{"compound": "OH-terminated α-cristobalite SiO2(101) (single silanols, 4.9 OH/nm²)", "system": "reaction O-H* + MoOCl4 → O-MoCl4(OH)*, lateral cell area 1.63 nm², under 10 Pa of gas", "method": "transition-state theory on HSE06-D3(BJ)//r2SCAN+rVV10", "remark": "r2SCAN+rVV10 missed its lab check on sticking probabilities; a higher saddle may lie on the way; the product can fall back, so it assumes a further step that takes 1 s; with estimated vibrations", "log10 of the net rate per site in s⁻¹, ignoring competing reactions (150 °C)": -8.8, "log10 of the net rate per site in s⁻¹, ignoring competing reactions (250 °C)": -9.7, "log10 of the net rate per site in s⁻¹, ignoring competing reactions (350 °C)": -10.4, "log10 of the net rate per site in s⁻¹, ignoring competing reactions (450 °C)": -10.8}